Simulation summary

Crystal & Space group & System & Method & Remark & Result \\
\hline
hafnium & P6$_3$/mmc & vacancy-mediated Si diffusion, substituting for Hf, as a complex with a vacant Hf site & PBEsol on r2SCAN geometries & not checked against measurements & migration energy in the (001) plane 1.09 eV; upper limit on the migration energy for diffusion in all three dimensions 1.23 eV; highest saddle-point energy for solute jumps, relative to the most stable solute–vacancy pair 1.09 eV; vacancy–solute binding energy, positive for attraction 0.08 eV \\
reactant-side complex (gas-phase protolysis, Al(CH$_3$O)(CH$_3$)$_2$ + CH$_3$OH → Al(CH$_3$O)$_2$(CH$_3$) + CH$_4$) & - & spin multiplicity 1 & PW6B95-D3(BJ)//ωB97X-D3(BJ) & not checked against measurements & relative enthalpy ΔH at 298 K (isolated reactants taken as zero) -79.9 kJ/mol \\
ditungsten nitride & I4$_1$/amd & unsupported (001) film with a thickness of 0.39 nm, made, atomic layers: 6, termination: W on N (both surfaces), as-cut outer layer spacing: 0.14 Å & r²SCAN & this method missed its lab check on elements' work functions & Φ 3.42 eV \\
reaction H2* → 2 H* on Al/Sc-terminated Al3Sc(111) precovered with 16.4 Al per nm² & - & supercell area of 1.16 nm² & harmonic transition-state theory on r2SCAN+rVV10//rev-vdW-DF2 & the same calculation in rev-vdW-DF2 missed its lab check on clean surfaces' barriers; the surface itself rearranges & log10(k$_{rev}$/s⁻¹) at 300 °C, per site at unit coverages 3.4 \\
cubic dysprosium oxide & - & Li on the Dy site, 8a site, CN = 6 (O), d$_{avg}$ = 2.28 Å & r²SCAN & - & number of unpaired non-4f electrons (q = +2) 0.0; number of unpaired non-4f electrons (q = +1) 1; number of unpaired non-4f electrons (q = 0) 0.0; number of unpaired non-4f electrons (q = -1) 1; number of unpaired non-4f electrons (q = -2) 0.0 \\
one Ag adatom on the Au(111) surface biaxially compressed by 3% & - & - & transition-state theory on r2SCAN+rVV10 & not checked against measurements; only a scale, as the barrier is under 3 kT & hop frequency per pathway in the easiest direction at 25 °C 3.2e+11 s⁻¹; hop frequency per pathway in the easiest direction at 100 °C 4.3e+11 s⁻¹; hop frequency per pathway in the easiest direction at 250 °C 6.1e+11 s⁻¹; hop frequency per pathway in the easiest direction at 400 °C 7.3e+11 s⁻¹ \\
one Se atom on free-standing monolayer 1H-MoS2 with O in place of one S of the upper face & - & - & r2SCAN+rVV10 & r2SCAN+rVV10 missed the one such barrier measured; bonds of the sheet break open; new bonds form within the sheet & energy at the translocation transition state referenced to the gas-phase atom 5.79 eV; energy relative to an adatom on the pristine sheet, at the transition state for passing through 7.29 eV \\
tungsten carbide & P-6m2 & Pd interstitial & r²SCAN & not checked against measurements & heat of solution of Pd from bulk palladium 11.58 eV \\
alpha-Al2O3 & R-3c & N on O's site next to interstitial Cu, charge +2, spin 1, about C1 symmetry, nucleus: N with 4 Al at 1.90 to 2.03 Å and 1 Cu at 1.94 Å, part of the defect, 1.94 Å from the atom with the most spin & DD-PBE0 on HSE06 geometries & - & isotropic ¹⁴N hfcc 6.20 MHz; dipolar hyperfine coupling T of ¹⁴N (A∥ = A$_{iso}$ + 2T) 12.4 MHz; ¹⁴N quadrupole coupling constant e²qQ/h 4.40 MHz; net unpaired spin inside the atomic Voronoi polyhedron 0.468 electrons \\
SiO$_2$/4H-SiC(11-20) & - & C atom (bonded to 3 Si at 1.79 to 1.80 Å; 2.1 Å from the defect's centre; 3.6 Å into the 4H-SiC from the interface) at a Si vacancy (charge -2; spin moment 2 μB; 5.3 Å into the 4H-SiC from the interface) in a stack & PBEsol ΔSCF on HSE06 geometries & atoms' shifts narrowly missed their lab check; one small model of the interface & C 1s core-level shift in the initial-state approximation, relative to the average for atoms inside the 4H-SiC in the absence of the defect -1.89 eV; final-state contribution to the C 1s core-level shift relative to the mean line inside defect-free 4H-SiC -0.44 eV \\
Mo interstitial in a-Ga$_2$O$_3$ & - & charge state +3, E$_F$ at midgap, averaged over the lowest-energy site of each cell & r²SCAN & not checked against measurements; a learned potential made the glass; charge or spin leaves the guest in some cells & incorporation energy with respect to bulk Mo -2.58 eV \\
Ge(110) bearing one H per top Ge atom, following adsorption of 0.7 HCl per nm² & - & removal of one surface atom as GeCl(g), 1.36 nm² supercell & r2SCAN+rVV10 & not checked against measurements; a rebuilt layer, which a real surface needn't reach; an upper bound & energy required for removal at the least strongly held site found, any ligands being taken from the surface 4.68 eV \\
saddle point of the gas-phase TaBr$_5$ + CH$_3$CH(CH$_3$)OH → Ta(CH$_3$CH(CH$_3$)O)Br$_4$ + HBr protolysis step & - & on the singlet surface & ωB97X-D3(BJ) & - & interatomic distance R(Ta-Br) of the cleaving bond 2.84 Å; Mayer bond order for the Ta-Br bond being cleaved 0.49; interatomic distance R(H-O) of the cleaving bond 1.43 Å; Mayer bond order for the H-O bond being cleaved 0.19; Ta···O separation in the nascent bond 1.96 Å; Mayer bond order of the forming Ta-O bond 0.91 \\
O vacancy with added N near the interface of orthorhombic Hf$_{0.5}$Zr$_{0.5}$O$_2$(100) on amorphous Al$_2$O$_3$ & - & 0.0 Å into the a-Al$_2$O$_3$ from interface 1 & TASK & one site in one model; a metastable level in HSE06; the glass itself may hold the carrier; includes a wider rearrangement of the stack; the same calculation in HSE06 missed its lab check & ε(+4/+3) − E$_{VBM}$ (orthorhombic Hf$_{0.5}$Zr$_{0.5}$O$_2$) 0.71 eV \\
gaseous Co(CO)2(NO)(NMe3) & - & name: dicarbonyl(nitrosyl)(trimethylamine)cobalt & ωB97M-V//ωB97X-D3(BJ) & spin-contaminated & Co 3d contribution to the orbital occupied by the extra electron in the fragmented anion 82 %; Co 4s contribution to the orbital occupied by the extra electron in the fragmented anion 8 %; RMS orbital radius r$_{rms}$ of the additional electron in the fragmented negative ion 1.1 Å \\
single Bi adatom at a close-packed step of Ag(100) & - & - & r2SCAN+rVV10 & this method missed its lab check on barriers & terrace hopping barrier, upper terrace 0.677 eV; edge-diffusion activation barrier at the lower step edge (hop mechanism) 0.314 eV; step-edge crossing barrier for a downward hop, referenced to the adatom at the upper edge 1.090 eV; E$_{ES}$ (hopping), descent saddle relative to terrace saddle 0.395 eV; step-descent barrier by exchange, from the upper step edge 0.516 eV; Ehrlich–Schwoebel barrier for exchange (step-descent saddle energy minus terrace saddle energy) -0.178 eV \\
NbN & P-6m2 & O trapped at a vacancy of N, O next to 6 Nb and 2 N & r²SCAN & - & partial charge on oxygen from Bader analysis -1.30 e; oxygen atomic volume V from Bader partitioning 9.4 Å^3 \\
the aqueous cleavage of the Si-N bond of Si(OH)3-N(CH3)SiH3 (a cluster model of SiCN) by OH⁻ & - & 3 further explicit waters, etchant at 1 mol/L, associative path & B3LYP-D4/C-PCM & this method missed its lab check; ωB97M-V's Si-N barriers are far below those from measured etch rates & Gibbs energy change at 25 °C on going from the structure at the foot of the ωB97M-V barrier to the one at its top 79.8 kJ/mol \\
solid Ga2(C6H15OSi)4H2 (C6H15OSi has SMILES CC(C)(C)[Si](C)(C)[O-]) & - & molecular crystal, space group Pbcn, 4 formula units per primitive cell, hypothetical packing copied from the Al analogue & rev-vdW-DF2 & - & average Ga–O bond length 1.896 Å; shortest C···C contact between neighboring molecules 3.43 Å; intermolecular d$_{min}$(C···H) 2.88 Å; shortest H···H contact between neighboring molecules 2.33 Å \\
oxidation of the Ge–Si bond in GeH$_3$-SiH$_3$ (a cluster model of SiGe) by aqueous H$_2$O$_2$ in the presence of HF & - & 3 additional explicit water molecules, 1 M preassociated etchant, stepwise oxidation & ωB97M-V/C-PCM//B3LYP-D4 & this method missed its lab check & Gibbs energy change ΔG for forming the prereaction complex from the separated reactants at 25 °C 33.5 kJ/mol; ΔG (separated reactants → intermediate, bond uncleaved, T = 25 °C) 119.7 kJ/mol; Gibbs energy of the second transition state relative to the separated reactants (Ge-O forms, Ge-Si breaks, O-O breaks and 2 H transfers, 25 °C) 138.4 kJ/mol; Gibbs free energy change from the separated reactants to the product complex at 25 °C -403.0 kJ/mol \\
germanium-doped Hf$_{0.75}$Zr$_{0.25}$O$_2$ in the polar Pca2_1 phase, Ge on 3.12% of cation sites & - & at zero stress, single quasirandom Hf$_{23}$Zr$_8$GeO$_{64}$ supercell without domain walls, tensor axes: 1 long axis, 3 along P (P = 0 in fluorite) & LDA & not checked against measurements & piezoelectric tensor element e33 -1.61 C m⁻²; piezoelectric tensor element e31 -1.53 C m⁻²; piezoelectric tensor element e32 -1.53 C m⁻²; piezoelectric tensor element e15 -0.23 C m⁻²; piezoelectric tensor element e24 0.76 C m⁻² \\
GaSb (F-43m) with Hg on 3.12% of the Ga sites (5.5×10²⁰ cm⁻³) & - & periodic array of neutral dopants, at the undoped r2SCAN+rVV10 lattice, no spin-orbit coupling & TASK on r2SCAN geometries & the same calculation in HSE06 missed its lab check & ΔE$_{BM}$ (pristine host, rigid-band model, equal hole density) 0.504 eV; optical effective mass m*$_{opt}$ (undoped host, rigid bands, same hole concentration) 0.306 m_0; unscreened plasma energy of the undoped host in the rigid-band approximation at the same hole concentration 1.57 eV \\
freestanding (111)-oriented nonpolar Pbcn HfO$_2$ thin film with a thickness of 5 cation layers & - & Miller indices referred to a 4.9 × 5.7 × 5.2 Å cell, 1 HF adsorbed per 48 Å² surface cell on each side & r2SCAN+rVV10 & not checked against measurements; the bare film is only metastable; it may have no barrier to the lower form; sensitive to the arrangement of H; only metastable & ΔIP vs. bare film (bulk VBM reference, mean of both surfaces) 0.18 eV \\
atomic Si adsorbed on Co/Si-terminated CoSi(100) precovered with 6.8 N per nm² & - & supercell area of 1.17 nm² & rev-vdW-DF2 & the surface itself rearranges; the layer rearranges into a lower form than its reference; the layer has a lower arrangement that the search missed; may include a further rebuilding of the surface & q$_{Bader}$(ads) 0.46 e; work function change upon adsorption, ΔΦ -0.08 eV; highest harmonic wavenumber of the adsorbate 319 cm⁻¹ \\